Simulation summary

* LaZnSn [P-6m2], compare: structure: RPBE against the same structure ΔE (RPBE) relative to the lower-lying structure in the trial report 33 meV/atom
* TlBCl4 [P-1], compare: structure: RPBE against the same structure ΔE (RPBE) relative to the lower-lying structure in the trial report 11 meV/atom
* NaSbO3 (sodium antimonate) [R-3c], compare: structure: RPBE against the same structure ΔE (RPBE) relative to the lower-lying structure in the trial report 131 meV/atom
* Ti2WAl [Fm-3m], compare: structure: RPBE against the same structure ΔE (RPBE) relative to the lower-lying structure in the trial report 32 meV/atom
* Sc3Pt2 [R-3], compare: structure: RPBE against the same structure ΔE (RPBE) relative to the lower-lying structure in the trial report 21 meV/atom
* KNi2P2 [I4/mmm], compare: structure: RPBE against the same structure ΔE (RPBE) relative to the lower-lying structure in the trial report 37 meV/atom
* NaInF4 [I41/amd], compare: structure: RPBE against the same structure ΔE (RPBE) relative to the lower-lying structure in the trial report 90 meV/atom
* PtO2 (platinum dioxide) [R-3m], compare: structure: RPBE against the same structure ΔE (RPBE) relative to the lower-lying structure in the trial report -59 meV/atom
* CsCuF3 [Pbcn], compare: structure: RPBE against the same structure ΔE (RPBE) relative to the lower-lying structure in the trial report -2 meV/atom
* Cs2Si2S5 [I-42m], compare: structure: RPBE against the same structure ΔE (RPBE) relative to the lower-lying structure in the trial report 37 meV/atom
* ScF3 [Pm-3m], compare: structure: RPBE against the same structure ΔE (RPBE) relative to the lower-lying structure in the trial report -135 meV/atom